Simulation summary

Q: What does LAK on r2SCAN geometries give for an O atom (bonded to 1 Ga and 2 Zn at 1.82 to 1.94 Å) in amorphous Ga-Zn oxide (Ga:Zn = 2:1) (defect-free, quenched sample 3) (remark: such values missed their lab check; a learned potential made the glass)?
A: The C_Q(¹⁷O) is 3.82 MHz.

Task: estimate the HSE06 result for H interstitial in amorphous In-Ga-Zn-O (In:Ga:Zn = 5:1:3) (168-atom cell, configuration 1) (remark: a learned potential made the glass; the activation energy is too high, to judge by measurements).
Answer: long-range diffusion barrier relative to the most stable site, q = +1 1.20 eV

Q: What does r2SCAN ΔSCF on HSE06 geometries give for an O atom (bonded to 1 Hf at 2.06 Å and 2 In at 2.08 to 2.12 Å; 2.6 Å from the defect's centre; 0.5 Å into the amorphous HfO2 from the interface) at an O vacancy with added F (charge +1; 2.3 Å into the amorphous HfO2 from the interface) in a stack of amorphous HfO2/amorphous In2O3 heterostructure (remark: atoms' shifts narrowly missed their lab check; one small model of the interface; includes this model's interface dipole)?
A: The O 1s BE shift (reference: mean peak position inside the amorphous In2O3, defect absent) is 0.63 eV.

Q: What does HSE06 on r2SCAN+rVV10 geometries give for a polar o-phase (Pca21) ZrO2 (001) film with 3 layers of metal ions and vacuum on both sides (polar c axis, bare surfaces) (remark: not checked against measurements; includes the effect of the field from its faces' net charge; it may have no barrier to the lower form; only metastable)?
A: The surface excess energy per unit area relative to the parent crystal, averaged over both sides is 2.065 J/m^2 and the energy with respect to the bulk monoclinic (P21/c) phase is 1209.7 meV per cation.

Q: What does LAK on r2SCAN geometries give for an O atom (bonded to 2 In and 2 Ga; to 1 In and 2 Ga without the defect; 3.25 Å from the defect) at an O vacancy with one H 6.8 Å away (charge +1; as H on metal; the missing O was bonded to 2 In, 1 Ga and 1 Zn; the metals nearest to the vacant site are Zn at 1.9 Å, In at 1.9 Å, Ga at 2.3 Å, In at 2.5 Å and In at 3.4 Å) in a-In–Ga–Zn–O with cation ratio In:Ga:Zn = 3:2:1 (remark: such values missed their lab check; a learned potential made the glass; includes a lasting rearrangement of the glass; the sign means little, as η is near 1)?
A: The C_Q(¹⁷O) is 2.82 MHz.

Q: What does rev-vdW-DF2 give for Zr–CH3C(CH2)CH3 bond cleavage in Zr(CH3C(CH2)CH3)Cl3* to ZrCl3* + CH3C(CH2)CH3* on the Al-terminated (110) surface of D023-ZrAl3?
A: The zirconium-carbon distance in the activated complex (bond being broken) is 4.05 angstrom, the imaginary frequency of the transition state (magnitude, rigid slab) is 84 cm⁻¹, the net adsorbate charge at the transition state from Bader analysis is -1.97 e and the zero-point energy contribution to the forward activation barrier is -0.04 eV.

Task: estimate the optB86b-vdW on r2SCAN geometries result for Cd on Ti's site in TiSi [Pnma] (remark: not checked against measurements).
Answer: defect formation energy of dissolved Cd, chemical potentials fixed by bulk Cd and bulk Ti 3.77 eV

Q: What does PBEsol on HSE06 geometries give for a Cu dopant on a La site in A-lanthanum sesquioxide (charge +1, spin 1/2, about C1 symmetry, nucleus: La with 7 O at 2.33 to 2.78 Å, 2.78 Å from the atom with the most spin) (remark: a lower, rearranged state exists)?
A: The N↑ − N↓ in the atom's Voronoi cell is -0.006 electrons.